[DD-RSH-CAM] diamond cubic Si (Fd-3m), interstitial Ti: minimum Ti–Si interatomic distance in charge state +2 = 2.48 Å, minimum Ti–Si interatomic distance in charge state +1 = 2.47 Å, minimum Ti–Si interatomic distance in charge state 0 = 2.44 Å
[HSE06 hybrid DFT] ordered Ge0.25Si0.75 (P-4m2), Ti-on-Ge substitution, an ordered alloy: minimum Ti–Si interatomic distance in charge state 0 = 2.43 Å, displacement of Ti from the lattice site in charge state 0 = 0.69 Å